Formula, Symmetry, Theory, Average DOS within approximately ±0.2 eV of the Fermi level [states/eV per atom]
tetragonal IrRhNiAl3, #99, r2SCAN, 0.387